Calculations on gaseous Si(OMe)3(acac)⁺ (doublet, cation of: (acetylacetonato)trimethoxysilane) with ωB97X-D3(BJ) yield a Si Hirshfeld charge of 0.55 e, a lowest Hirshfeld group charge among the methoxy ligands of -0.09 e, a highest charge on one methoxido ligand from Hirshfeld population analysis of 0.32 e, a net Hirshfeld charge on the acetylacetonato ligand of 0.31 e, a Hirshfeld spin population on the Si atom of 0.01 and a lowest single-ligand methoxide spin population (Hirshfeld analysis) of 0.03.